Calculated properties

| Crystal | Space group | System | Theory | Remark | Result |
|---|---|---|---|---|---|
| bond cleavage in SiH3CH3* yielding SiH2CH3* and H* on the Co/Si-terminated (100) facet of CoSi decorated with Si adatoms at 13.7 nm⁻² | - | slab area 1.17 × 10⁻¹⁴ cm² per cell | rev-vdW-DF2 | not checked against measurements | energy change of the surface reaction, each species adsorbed on its own -1.00 eV |
| Sb2Te3 | R-3m, #166 | tetradymite structure, uniaxial tension along [2-1-10], other stresses relaxed | r2SCAN+rVV10 | past the first instability in r2SCAN+rVV10 | Sb-Te bond length (most elongated bond of this type) under a tensile strain of 27.5% 3.369 Å |